Compound	System	Method	Remark	log10 of the reactive sticking coefficient at 300 °C, neglecting site blocking by the layer
Si3H8* → SiH3SiH2SiH2* + H* step on Si-terminated t-MoSi2(112) at a PF3 precoverage of 4.0 nm⁻²	1.24 nm² cell	harmonic transition-state theory on r2SCAN+rVV10//rev-vdW-DF2	the same calculation in rev-vdW-DF2 missed its lab check on clean surfaces' barriers; the layer has a lower arrangement that the search missed; the surface itself rearranges; counts from the reactant's rearranged layer; the top may be too high, as its layer is in a higher form than the reactant's; the search may have missed a lower arrangement of the layer	-3.5
CH3CH2OH(a) → CH3CH2O(a) + H(a) on Ru(0001) precovered with 1.3 2,3-dimethylbutadiene/nm²	1.59 nm² cell, dmbd: 2,3-dimethylbutadiene	harmonic transition-state theory on optB88-vdW//rev-vdW-DF2	the same calculation in rev-vdW-DF2 missed its lab check on clean surfaces' barriers; any barrier to entering the layer is left out	-1.5